Simulation summary

When orthorhombic SnSi3 (space group Pmmn) is calculated with GFN1-xTB (tight binding), the volume is 24 Å³ per atom.
We ran DFT (PBEsol) on Mn2SnSi (space group Cmmm) and found that its volume is 13 Å³ per atom.